RhIrSr6 [Amm2], point defect V_Sr⁰ (site 3 of 4), 24-atom cell, μ_i = μ_i(pure element) by DFT (PBEsol) → defect formation energy 1.41 eV